DFT results

When an O atom (neighbours Ga at 1.78 Å (which has 4 O), Zn at 1.91 Å (4 O), Zn at 2.03 Å (3 O); 2.67 Å from the defect) at an O vacancy holding one H (charge -1; as H on metal; the missing O was bonded to 1 In, 1 Ga and 2 Zn; nearest metals Zn at 1.8 Å, In at 2.0 Å, Ga at 2.2 Å, Zn at 2.3 Å and In at 3.4 Å) in amorphous InGaZnO4 (cooled at 270 K/ps) is calculated with r2SCAN ΔSCF (remark: not checked against measurements; a learned potential made the glass; it may ionize in a larger cell; metals trap two of the electrons, and in HSE06 such forms are almost never as stable as charge +1; includes a lasting rearrangement of the glass; without the cell's charged background, about 0.2 eV higher per unit of positive charge), the O 1s XPS binding energy shift vs. the mean over O atoms in the defect-free film is -0.25 eV.